formula	space group	system	method	nearest-neighbor Ni-Se distance (charge state +2) [angstrom]	nearest-neighbor Ni-Se distance (charge state +1) [angstrom]	nearest-neighbor Ni-Se distance (charge state 0) [angstrom]	nearest-neighbor Ni-Se distance (charge state -1) [angstrom]
cristobalite-like germanium(IV) selenide	I-42d, No. 122	Ni in an interstitial position	r²SCAN+rVV10	2.40	2.37	2.31	2.27